Simulation summary

According to scalar-relativistic MP2, an isolated pair of neutral Na and Nb atoms (lowest electronic state found, spin-unrestricted) (remark: less sure, as one determinant describes the pair poorly; unlike r2SCAN's) has a twice the total spin projection (2S_z) at 2.2 Å of 4 and a twice the total spin projection (2S_z) at 2.4 Å of 4.